{"formula": "InSi₂VO₈", "sg": "I-4m2, no. 119", "xc": "SevenNet-l3i5 (machine-learned potential)", "isotropic shear modulus μ (Hill approximation) [GPa]": 61.08, "VRH-averaged elastic modulus E [GPa]": 165.8, "elastic stiffness c11 [GPa]": 322.2, "elastic stiffness c12 [GPa]": 134.6, "elastic stiffness c13 [GPa]": 121.2, "elastic stiffness c33 [GPa]": 340.9}
{"formula": "CaCdAsBr", "sg": "P-6m2", "xc": "DFT-PBEsol", "remark": "doubtful", "isotropic shear modulus μ (Hill approximation) [GPa]": 10.46, "VRH-averaged elastic modulus E [GPa]": 28.85, "elastic stiffness c11 [GPa]": 59.97, "elastic stiffness c12 [GPa]": 50.52, "elastic stiffness c13 [GPa]": 11.22, "elastic stiffness c33 [GPa]": 89.81}
{"formula": "AuCa₂Ge", "sg": "Amm2, no. 38", "xc": "PET-OMat-S (machine-learned potential)", "isotropic shear modulus μ (Hill approximation) [GPa]": 23.94, "VRH-averaged elastic modulus E [GPa]": 60.79, "Hill-averaged Poisson ratio": 0.270, "isotropic aggregate VP [km s⁻¹]": 3.626, "isotropic aggregate VS [km s⁻¹]": 2.036, "Debye temperature from elastic wave velocities [K]": 230.2}
{"formula": "PbSiC2", "sg": "I-42d", "xc": "DFT-PBE", "isotropic shear modulus μ (Hill approximation) [GPa]": 108.2, "VRH-averaged elastic modulus E [GPa]": 259.2, "elastic stiffness c11 [GPa]": 244.8, "elastic stiffness c12 [GPa]": 85.19, "elastic stiffness c13 [GPa]": 97.30}
{"formula": "HgO", "sg": "F-43m, no. 216", "xc": "PW91", "isotropic shear modulus μ (Hill approximation) [GPa]": 5.80, "VRH-averaged elastic modulus E [GPa]": 16.99, "elastic stiffness c11 [GPa]": 86.26, "elastic stiffness c12 [GPa]": 80.18, "elastic stiffness c44 [GPa]": 8.92, "Hill-averaged Poisson ratio": 0.466}
{"formula": "ZnSO₄", "sg": "F-43m, no. 216", "xc": "DFT-PBEsol", "isotropic shear modulus μ (Hill approximation) [GPa]": 9.00, "VRH-averaged elastic modulus E [GPa]": 26.00, "elastic stiffness c11 [GPa]": 83.19, "elastic stiffness c12 [GPa]": 74.56, "elastic stiffness c44 [GPa]": 14.66}
{"formula": "In4As3P", "sg": "P-43m", "xc": "MACE-MPA-0+D3(BJ) (machine-learned potential)", "isotropic shear modulus μ (Hill approximation) [GPa]": 22.22, "VRH-averaged elastic modulus E [GPa]": 59.53, "elastic stiffness c11 [GPa]": 78.04, "elastic stiffness c12 [GPa]": 53.68, "elastic stiffness c44 [GPa]": 33.21, "Hill-averaged Poisson ratio": 0.340}
{"formula": "Al₃PAsSb", "sg": "P3m1, no. 156", "xc": "PET-OMat-S (machine-learned potential)", "isotropic shear modulus μ (Hill approximation) [GPa]": 35.91, "VRH-averaged elastic modulus E [GPa]": 90.48, "elastic stiffness c11 [GPa]": 114.1, "elastic stiffness c12 [GPa]": 37.25, "elastic stiffness c13 [GPa]": 32.71, "elastic stiffness c33 [GPa]": 132.6}
{"formula": "Hf₂LaRbO₆", "sg": "P4/mmm, no. 123", "xc": "MACE-MPA-0 (machine-learned potential)", "isotropic shear modulus μ (Hill approximation) [GPa]": 93.66, "VRH-averaged elastic modulus E [GPa]": 237.6, "elastic stiffness c11 [GPa]": 304.1, "elastic stiffness c12 [GPa]": 88.71, "elastic stiffness c13 [GPa]": 102.8, "elastic stiffness c33 [GPa]": 345.5}
{"formula": "cubic diamond (C)", "expt.": "shear modulus 536 GPa (diamond, isotropic-solid value), Young's modulus 1000 GPa (diamond), Poisson's ratio 0.069 (diamond), Vickers hardness 10000 kgf/mm² (diamond)", "xc": "GFN1-xTB (tight binding)", "isotropic shear modulus μ (Hill approximation) [GPa]": 508.3, "VRH-averaged elastic modulus E [GPa]": 1156, "relative energy E_rel vs. the R-3m (form 1) polymorph [meV atom⁻¹]": -213.6, "Hill-averaged Poisson ratio": 0.137, "estimated Vickers hardness (empirical correlation) [GPa]": 76.75}
{"formula": "AlGa₂As₃", "sg": "I-4m2, no. 119", "xc": "WC", "isotropic shear modulus μ (Hill approximation) [GPa]": 41.23, "VRH-averaged elastic modulus E [GPa]": 103.5, "elastic stiffness c11 [GPa]": 133.3, "elastic stiffness c12 [GPa]": 26.77, "elastic stiffness c13 [GPa]": 51.43}
{"formula": "ZrSi₂C₃", "sg": "P6₃mc, no. 186", "xc": "PET-MAD-S 1.6 (machine-learned potential)", "isotropic shear modulus μ (Hill approximation) [GPa]": 58.45, "VRH-averaged elastic modulus E [GPa]": 157.6, "elastic stiffness c11 [GPa]": 331.3, "elastic stiffness c12 [GPa]": 92.43, "elastic stiffness c13 [GPa]": 77.35, "elastic stiffness c33 [GPa]": 408.4}